Calculated properties

With r²SCAN, we obtain for Pt5Se2S2 (space group Pc, monoclinic) a formation energy of -0.40 eV atom⁻¹.
Calculations on Zr2SeTe3 (space group P-3m1, trigonal) with MS-B86bl (remark: doubtful: it includes the strain energy of another functional's geometry) yield a formation energy of -1.01 eV atom⁻¹.
With vdW-DF2, we obtain for Ni2Rh4Ti2B (space group I4/mmm, tetragonal) (remark: doubtful: it includes the strain energy of another functional's geometry) a formation energy of -0.51 eV atom⁻¹.
With r2SCAN+rVV10, we obtain for an atomically thin sheet of SnB2O3F2 (space group P31m, trigonal) (layer number N = 1) a formation energy of -2.42 eV atom⁻¹.
With LAK, we obtain for stannite SnHgCu2S4 (remark: doubtful: it includes the strain energy of another functional's geometry) a formation energy of -0.41 eV atom⁻¹.
Calculations on TcSrO3 (space group C2/m, monoclinic) with r²SCAN yield a formation energy of -2.29 eV atom⁻¹.
Calculations on GaRb4I5 (space group I4, tetragonal) with MS-PBEl (remark: doubtful: it includes the strain energy of another functional's geometry) yield a formation energy of -1.34 eV atom⁻¹.
Calculations on InSc2N3 (space group P4/nmm, tetragonal) with OFR2 (remark: doubtful: it includes the strain energy of another functional's geometry) yield a formation energy of -1.43 eV atom⁻¹.
With r²SCAN, we obtain for AlWO4 (space group Pmmm, orthorhombic) a formation energy of -2.49 eV atom⁻¹.
Calculations on AgF2 (space group I4/mcm) with LDA (remark: doubtful: it includes the strain energy of another functional's geometry) yield a formation energy of -1.26 eV atom⁻¹. In the lab, AgF2 (Pbca) shows a formation enthalpy of -86 kcal/mol (298 K).
With PBEsol, we obtain for SnTi4C2Se (space group P-6m2, hexagonal) a formation energy of -1.01 eV atom⁻¹.
Calculations on Ta4SeS11 (space group Pm, monoclinic) with rev-vdW-DF2 yield a formation energy of -0.97 eV atom⁻¹.
Calculations on PdBiTe (space group P213) with optB88-vdW (remark: doubtful: it includes the strain energy of another functional's geometry) yield a formation energy of -0.24 eV atom⁻¹.
Calculations on Cu8Pt6CoFe (space group P-1, triclinic) with r2SCAN+rVV10 yield a formation energy of -0.11 eV atom⁻¹.
With HSE06, we obtain for AuRh2Y2 (space group P4/mbm, tetragonal) (remark: doubtful: it includes the strain energy of another functional's geometry) a formation energy of -0.94 eV atom⁻¹.
With PBEsol, we obtain for SrZnBiH (space group P3m1) a formation energy of -0.53 eV atom⁻¹.